m-hafnium dioxide, complex formed by a substitutional La impurity at the Hf site and a substitutional W impurity at the Hf site, in the q = +1 charge state by r²SCAN -> Bader charge of one O atom 1.3 Å from the defect center -1.20 e, Bader charge of one O atom 1.4 Å from the defect center -1.13 e, Bader charge of one O atom 2.4 Å from the defect center -1.17 e, Bader charge of one O atom 2.6 Å from the defect center -1.32 e, Bader charge of one O atom 2.7 Å from the defect center -1.28 e, Bader charge of one O atom 2.8 Å from the defect center -1.34 e